Simulation summary

B3LYP-D3(BJ) saddle energies with OrbMol vibrations in transition-state theory and a hole-coating simulation run on HSiMe(NMe2)2 precursor at a process temperature of 100 °C finished: log₁₀ of the exposure P·t required to coat the hole, in Pa·s = 5.30, log10 fractional coverage, slower-reacting surface = -10.1
B3LYP-D3(BJ) saddle energies with OrbMol vibrations in transition-state theory and a hole-coating simulation run on bis(dimethylamino)(isopropylamino)methyltin at 100 °C finished: log₁₀ of the exposure P·t required to coat the hole, in Pa·s = 1.48, log10 fractional coverage, slower-reacting surface = -3.29
B3LYP-D3(BJ) saddle energies with OrbMol vibrations in transition-state theory and a hole-coating simulation run on Ge(tBu)Cl2(NMe2), 200 °C finished: log₁₀ of the exposure P·t required to coat the hole, in Pa·s = 2.82, log10 fractional coverage, slower-reacting surface = -1.70